Computed values

crystal, symmetry, theory, remark, enthalpy of formation [eV atom⁻¹]
VAu8, I4/mmm, SevenNet-0 (machine-learned potential), not the ground state, 0.02
hexagonal LaY2In6, P6/mmm, DFT-PBEsol, -, -0.50
monoclinic AgCdGaTe3, Cc, DFT (r2SCAN), -, -0.40
tetragonal Sc2HfGa, P4/mmm, hybrid DFT (HSE06), doubtful: it includes the strain energy of another functional's geometry, -0.32
rhombohedral YNi2CuGa4, R-3m, hybrid DFT (HSE06), doubtful: it includes the strain energy of another functional's geometry, -0.45
tetragonal Ta4Rh5In, P4/mmm, hybrid DFT (HSE06), doubtful: it includes the strain energy of another functional's geometry, -0.62
monoclinic CsKLaBiSe4, P2/m, LAK, -, -1.45
orthorhombic MnFe4Ni, Amm2, hybrid DFT (HSE06), doubtful: it includes the strain energy of another functional's geometry, 0.12
Mg4ZnSTe2Se2, P1, r2SCAN+rVV10, -, -1.18
tetragonal MnGe2, I4/mcm, r2SCAN+rVV10, -, 0.01
Ca4Pd2Au, R-3m, r2SCAN+SOC, -, -0.64
orthorhombic Pd3Au2Al, Cmmm, r2SCAN+SOC, doubtful: it includes the strain energy of another functional's geometry, -0.47
orthorhombic CuInSbS4, Imma, DFT-PBEsol, -, -0.38
V10MnCuSi4, I-42m, DFT (r2SCAN), -, -0.44
monoclinic Li4Pb2SnGeS4Se4, P2, DFT (r2SCAN), -, -0.91
rhombohedral Mg3Zn3Se4O2, R32, DFT (r2SCAN), -, -1.11